First-principles data

When a W dopant on a Si site (WSi) in 4H-SiC (polytype 4H, Si k-site, defect charge +1, spin S = 1/2, no carrier-phonon scattering, orientational average) is calculated with r2SCAN + T-matrix and Boltzmann transport (remark: this method missed its lab check on dopants that give free carriers; the defect's scattering is probably a little low; leaves out scattering by the defect's spin or reorientation; rough, as it's largely extrapolated to long waves; rough, as its electronic state depends on the k-points), the lattice thermal conductivity at 300 K for a defect concentration of 1 × 10²¹ cm⁻³ is 35.0 W m-1 K-1. When a P dopant on a Zn site (PZn) in zinc-blende ZnSe (F4̄3m, no. 216) (charge state +1, free-carrier scattering neglected, defect concentration 1 × 10²⁰ cm⁻³) is calculated with r2SCAN + T-matrix and Boltzmann transport (remark: this method missed its lab check on dopants that give free carriers), the phonon thermal conductivity at 300 K with the defect's mass mismatch but unchanged force constants is 17.2 W m-1 K-1. When interstitial Ni in wurtzite AlN (P63mc) (charge +1, 1 unpaired electron, no free-carrier scattering, 1e20 defects/cm³, averaged over directions) is calculated with PBEsol (partly with r2SCAN force constants) + T-matrix and Boltzmann transport (remark: the same calculation in r2SCAN missed its lab check on dopants that give free carriers; the defect's scattering is probably a little low; leaves out scattering by the defect's spin or reorientation; sensitive to a small gap between the defect's levels), the κph at 300 K for a 20 nm phonon-boundary scattering length is 26.4 W m-1 K-1, the κph at 300 K for a 100 nm phonon-boundary scattering length is 51.0 W m-1 K-1 and the κph at 300 K for a 1000 nm phonon-boundary scattering length is 74.4 W m-1 K-1. We ran PBEsol (partly with r2SCAN force constants) + T-matrix and Boltzmann transport on a Ba dopant on an In site (BaIn) in bixbyite In₂O₃ (Ia3̄, no. 206) (In(S₆) site, q = -1, without phonon-carrier scattering, n_def = 1e20 cm⁻³) (remark: the same calculation in r2SCAN missed its lab check on dopants that give free carriers; the defect's scattering is probably a little low; rough, as an atom is too loosely held to be harmonic) and found that its κph at 300 K for a 20 nm phonon-boundary scattering length is 3.20 W m-1 K-1, its κph at 300 K for a 100 nm phonon-boundary scattering length is 4.89 W m-1 K-1 and its κph at 300 K for a 1000 nm phonon-boundary scattering length is 7.31 W m-1 K-1. We ran HSE06 (partly with r2SCAN force constants) + T-matrix and Boltzmann transport on Sr on C's site in C (Fd-3m) (charge +1, 3 unpaired electrons, no free-carrier scattering, 1e20 defects/cm³) (remark: the same calculation in r2SCAN missed its lab check on dopants that give free carriers; leaves out scattering by the defect's spin or reorientation; from a small supercell, whose images affect the defect strongly) and found that its phonon thermal conductivity at 300 K with the defect's mass mismatch but unchanged force constants is 617 W m-1 K-1 and its κL (300 K, defect IFC perturbation only) is 579 W m-1 K-1. When an Y dopant on a B site (YB) in cubic BP (charge state +2, off-center Y, free-carrier scattering neglected) is calculated with r2SCAN + T-matrix and Boltzmann transport (remark: this method missed its lab check on dopants that give free carriers; rough, as its electronic state depends on the k-points; rough, as an atom is too loosely held to be harmonic; sensitive to a small gap between the defect's levels; its structure depends on the supercell's size), the κ_lat(300 K) at a defect concentration of 1×10¹⁷ cm⁻³ is 465 W m-1 K-1, the lattice thermal conductivity at 300 K for a defect concentration of 1 × 10¹⁸ cm⁻³ is 422 W m-1 K-1, the lattice thermal conductivity at 300 K for a defect concentration of 1 × 10¹⁹ cm⁻³ is 280 W m-1 K-1 and the κph (T = 300 K, N_def = 1 × 10²⁰ cm⁻³) is 96.1 W m-1 K-1. We ran HSE06 (partly with r2SCAN force constants) + T-matrix and Boltzmann transport on K on Ga's site in β-Ga2O3 (C2/m) (octahedral Ga site, charge -2, no free-carrier scattering, averaged over directions) (remark: the same calculation in r2SCAN missed its lab check on dopants that give free carriers; the defect's scattering is probably a little low) and found that its κ_lat(300 K) at a defect concentration of 1×10¹⁷ cm⁻³ is 16.2 W m-1 K-1, its lattice thermal conductivity at 300 K for a defect concentration of 1 × 10¹⁸ cm⁻³ is 16.2 W m-1 K-1, its lattice thermal conductivity at 300 K for a defect concentration of 1 × 10¹⁹ cm⁻³ is 15.8 W m-1 K-1, its κph (T = 300 K, N_def = 1 × 10²⁰ cm⁻³) is 13.1 W m-1 K-1 and its lattice thermal conductivity at 300 K for a defect concentration of 1 × 10²¹ cm⁻³ is 7.28 W m-1 K-1. We ran PBEsol (partly with r2SCAN force constants) + T-matrix and Boltzmann transport on a potassium dopant on a zinc site in zinc oxide (ZnO) (charge -1, no free-carrier scattering, averaged over directions) (remark: the same calculation in r2SCAN missed its lab check on dopants that give free carriers; the defect's scattering is probably a little low) and found that its κ_lat(300 K) at a defect concentration of 1×10¹⁷ cm⁻³ is 46.3 W m-1 K-1, its lattice thermal conductivity at 300 K for a defect concentration of 1 × 10¹⁸ cm⁻³ is 45.9 W m-1 K-1, its lattice thermal conductivity at 300 K for a defect concentration of 1 × 10¹⁹ cm⁻³ is 42.4 W m-1 K-1, its κph (T = 300 K, N_def = 1 × 10²⁰ cm⁻³) is 29.7 W m-1 K-1 and its lattice thermal conductivity at 300 K for a defect concentration of 1 × 10²¹ cm⁻³ is 12.8 W m-1 K-1. When a Li dopant on a Ga site (LiGa) in wurtzite GaN (P6₃mc, no. 186) (charge q = 0, 2S = 2, n_def = 1×10²⁰ cm⁻³) is calculated with r2SCAN + T-matrix and Boltzmann transport (remark: this method missed its lab check; leaves out scattering by the defect's spin or reorientation; the change in the bonds probably reaches beyond the atoms calculated; sensitive to a small gap between the defect's levels), the in-plane (⊥ c) lattice thermal conductivity at 300 K is 91.8 W m-1 K-1 and the phonon thermal conductivity parallel to the c-axis at T = 300 K is 86.9 W m-1 K-1. We ran HSE06 (partly with r2SCAN force constants) + T-matrix and Boltzmann transport on a Sb dopant on a Zn site (SbZn) in ZnInGaO₄ (R3m, no. 160) (ordered structure, charge state +2, 1 unpaired electron, free-carrier scattering neglected, defect concentration 1 × 10²⁰ cm⁻³) (remark: the same calculation in r2SCAN missed its lab check on dopants that give free carriers; the defect's scattering is probably a little low; leaves out scattering by the defect's spin or reorientation; the real, disordered material conducts heat much less well) and found that its in-plane (⊥ c) lattice thermal conductivity at 300 K is 14.2 W m-1 K-1 and its phonon thermal conductivity parallel to the c-axis at T = 300 K is 9.29 W m-1 K-1. When a C dopant on an O site (CO) in α-Al₂O₃ (R3̄c, no. 167) (charge q = 0, 2S = 2, n_def = 1×10²⁰ cm⁻³, direction-averaged) is calculated with PBEsol (partly with r2SCAN force constants) + T-matrix and Boltzmann transport (remark: the same calculation in r2SCAN missed its lab check; leaves out scattering by the defect's spin or reorientation), the κph at 300 K for a 20 nm phonon-boundary scattering length is 11.9 W m-1 K-1, the κph at 300 K for a 100 nm phonon-boundary scattering length is 19.7 W m-1 K-1 and the κph at 300 K for a 1000 nm phonon-boundary scattering length is 29.0 W m-1 K-1. We ran r2SCAN + T-matrix and Boltzmann transport on Ti on In's site in wurtzite InN (P63mc) (charge +1, no free-carrier scattering, 1e20 defects/cm³, averaged over directions) (remark: this method missed its lab check on dopants that give free carriers) and found that its phonon thermal conductivity at 300 K with the defect's mass mismatch but unchanged force constants is 77.4 W m-1 K-1. When a vanadium dopant on a Si site in beta-Si₃N₄ (defect charge +1, conc. 1E20 cm-3, w/o free-carrier scattering, directional avg.) is calculated with PBEsol (partly with r2SCAN force constants) + T-matrix and Boltzmann transport (remark: the same calculation in r2SCAN missed its lab check on dopants that give free carriers; the defect's scattering is probably a little low; this method makes the pure crystal's conductivity far too high), the κL (300 K, defect IFC perturbation only) is 121 W m-1 K-1. When O on Ge's site in zinc-blende GeSi (F-43m) (ordered model, charge -1, 1 unpaired electron, O relaxed off the site, like an interstitial beside a vacancy, no free-carrier scattering, 1e20 defects/cm³) is calculated with PBEsol (partly with r2SCAN force constants) + T-matrix and Boltzmann transport (remark: the same calculation in r2SCAN missed its lab check on dopants that give free carriers; leaves out scattering by the defect's spin or reorientation; from a small supercell, whose images affect the defect strongly; the real, disordered material conducts heat much less well; rough, as an atom is too loosely held to be harmonic; the force constants are rough), the phonon thermal conductivity at 300 K with the defect's mass mismatch but unchanged force constants is 76.5 W m-1 K-1 and the κL (300 K, defect IFC perturbation only) is 26.0 W m-1 K-1.